Q: What does DFT-HSE06 give for PbRu2SnO6 in P4/mmm?
A: The highest spin magnetic moment among all atomic sites is 1.091 μB.

Q: What does DFT-PBE give for monoclinic Ti₂WNbO₈ in Pm?
A: The calculated VBM–CBM gap is 0.0 eV.

Q: What does DFT-PBEsol give for orthorhombic NiPtFe₂ in Pmmm (+1.6% biaxial strain in the (010) plane)?
A: The atomic volume is 12 Å³ per atom.

Q: What does SevenNet-l3i5 (machine-learned potential) give for tetragonal AlScP₂ in P4/mmm?
A: The K_0 is 97 GPa.